{"formula": "Na2InBO4", "sg": "I-4", "xc": "LDA", "hole mass (harmonic mean over directions) [m_e]": 2.810}
{"formula": "Sn4H8N2S2", "sg": "C2/c", "xc": "rVV10", "hole mass (harmonic mean over directions) [m_e]": 2.110}
{"formula": "C34H22S4", "sg": "C2/m", "case": "at 0.5 GPa", "xc": "r2SCAN+D3(BJ)", "hole mass (harmonic mean over directions) [m_e]": 1.114}
{"formula": "Li2CdSiSe3Te", "sg": "Cm", "xc": "r2SCAN", "hole mass (harmonic mean over directions) [m_e]": 1.017}
{"formula": "Cs2NpI6", "sg": "Fm-3m", "xc": "r2SCAN", "remark": "doubtful", "hole mass (harmonic mean over directions) [m_e]": 1.948}
{"formula": "ZnN6", "sg": "C2", "case": "-3% equibiaxial strain in (001)", "xc": "r2SCAN", "hole mass (harmonic mean over directions) [m_e]": 1.548, "energy relative to the unstrained cell [meV/atom]": 5.370, "mean in-plane stress, positive in tension [GPa]": -1.662}
{"formula": "BaAg2SiS3Se", "sg": "Cmc21", "xc": "mBEEF", "hole mass (harmonic mean over directions) [m_e]": 0.535}
{"formula": "Ge2H4O2SSe", "sg": "Pc", "case": "4 GPa", "xc": "rVV10", "hole mass (harmonic mean over directions) [m_e]": 1.004}
{"formula": "Rb2MgIBr3", "sg": "Immm", "xc": "optB86b-vdW", "hole mass (harmonic mean over directions) [m_e]": 1.083}
{"formula": "GaSbSe3", "sg": "Cc", "xc": "LDA", "remark": "doubtful", "hole mass (harmonic mean over directions) [m_e]": 0.938}
{"formula": "Cd2HgZnTe4", "sg": "Pm", "xc": "r2SCAN", "hole mass (harmonic mean over directions) [m_e]": 0.180}
{"formula": "LaTaN2O", "sg": "P3221", "xc": "LDA", "hole mass (harmonic mean over directions) [m_e]": 1.121}
{"formula": "C13H11Br2N2Sb", "sg": "Cm", "xc": "LAK", "remark": "doubtful", "hole mass (harmonic mean over directions) [m_e]": 4.486}
{"formula": "YAlCO", "sg": "R-3m", "case": "-2.4% uniaxial strain parallel to [11-20]", "xc": "vdW-DF-C09", "hole mass (harmonic mean over directions) [m_e]": 0.424}
{"formula": "beta-gallium(II) sulfide", "case": "sheared by +4.5% between the [11-20] and [1-100] axes", "xc": "r2SCAN+D3(BJ)", "hole mass (harmonic mean over directions) [m_e]": 0.479, "energy relative to the unstrained cell [meV/atom]": 6.143, "shear stress [GPa]": 2.079}
{"formula": "C3H3IN2O3", "sg": "P21/m", "xc": "SCAN+rVV10", "remark": "doubtful", "hole mass (harmonic mean over directions) [m_e]": 1.985}
{"formula": "Cd3AsCl3", "sg": "Pm", "xc": "GAM", "hole mass (harmonic mean over directions) [m_e]": 0.240}
{"formula": "NiTa2Cl12", "sg": "P-1", "case": "-3.6% [100] uniaxial strain, lateral dimensions fixed", "xc": "rVV10", "remark": "doubtful", "hole mass (harmonic mean over directions) [m_e]": 3.538}
{"formula": "TiSiO4", "sg": "I-4m2", "xc": "LAK", "hole mass (harmonic mean over directions) [m_e]": 3.595}
{"formula": "Be2SbN3", "sg": "Cmc21", "xc": "MVS", "hole mass (harmonic mean over directions) [m_e]": 0.618}
{"formula": "Na2InBiI6", "sg": "R3", "case": "-0.5% equibiaxial strain in (0001)", "xc": "mBEEF", "hole mass (harmonic mean over directions) [m_e]": 0.446}
{"formula": "silver dicyanamide", "sg": "Pnma", "case": "under biaxial strain of +2.4% in the (100) plane, other dimensions fixed", "xc": "PBEsol", "remark": "doubtful", "hole mass (harmonic mean over directions) [m_e]": 1.213}
{"formula": "r-boron nitride", "sg": "R3m", "xc": "AK13", "hole mass (harmonic mean over directions) [m_e]": 1.093}
{"formula": "K3InH2F4", "sg": "C2/m", "xc": "r2SCAN", "remark": "doubtful", "hole mass (harmonic mean over directions) [m_e]": 2.722}